{"compound": "CaTiSi₂O₇", "space_group": "C2", "method": "DFT (r2SCAN)", "remark": "signs depend on the cell's orientation", "r41^ion [pm/V]": 5.47, "r43^ion [pm/V]": -3.07, "r32^ion [pm/V]": -3.00, "r52^ion [pm/V]": 1.07, "r63^ion [pm/V]": 0.97, "r12^ion [pm/V]": -1.55}
{"compound": "CsTlBr₄", "space_group": "P2₁2₁2₁", "method": "r2SCAN and r2SCAN+rVV10", "remark": "signs depend on the cell's orientation", "r52^ion [pm/V]": 3.19, "r63^ion [pm/V]": 1.08, "r41^ion [pm/V]": 0.77}
{"compound": "InAlP₂S₈", "space_group": "P222", "method": "r2SCAN and r2SCAN+rVV10", "remark": "signs depend on the cell's orientation", "r41^ion [pm/V]": -1.87, "r52^ion [pm/V]": -0.31, "r63^ion [pm/V]": -0.35}